Calculated properties

crystal & symmetry & case & theory & result \\
\hline
GaNi$_{2}$Sc$_{3}$(110) slab & P4/mmm, #123 & 11.2 Å thick film & r2SCAN meta-GGA & surface energy γ 1.40 J m-2 \\
BaCaZnSb2 & Cmc21 & neutral Zn vacancy, 30-atom cell & GGA-PBEsol & calculated HOMO-LUMO gap 0.000 eV \\